crystal & symmetry & system & functional & remark & result \\
\hline
CuCo$_{5}$O$_{8}$ & F$\bar{4}$3m & - & GGA-PBEsol & - & density 6.260 g/cm³; mean distance to the nearest neighbour 1.898 Å; lattice constant a 8.020 Å; mean distance from the O site to its 4 nearest neighbours 1.908 Å \\
AuCuSnSb & P3m1 & - & GGA-PBE & without LO-TO splitting & highest zone-center phonon 186 cm⁻¹ \\
MoWSe$_{6}$ & P4mm & - & r2SCAN+rVV10 & doubtful & density of states within about 0.2 eV of the Fermi level 0.289 states/eV per atom \\
WSeTe & - & freestanding sheet & GGA-PBEsol & - & lattice constant a 3.387 Å; lattice constant b 5.847 Å; mean distance to the nearest neighbour 2.586 Å; height between the outermost atoms 3.668 Å \\
TaWN$_{2}$ & Cm & (001) plane strained biaxially by +0.8% & r²SCAN & - & longest distance from Ta to its first shell of neighbours 2.091 Å; strain normal to the (001) plane -0.596 % \\
Y$_{3}$AlO$_{6}$ & R3 & - & HSE06@PBE & - & theoretical band gap 6.42 eV \\
KBiTi2O6 & Amm2 & - & GGA-PBEsol & - & formation energy -2.55 eV per atom \\
Ag5HgSbO6 & P-31c & -3.6% biaxial strain in the (11-20) plane, other dimensions held & MACE-MPA-0 (machine-learned potential) & - & energy relative to the unstrained cell 29.89 meV/atom; mean in-plane stress, positive in tension -9.521 GPa \\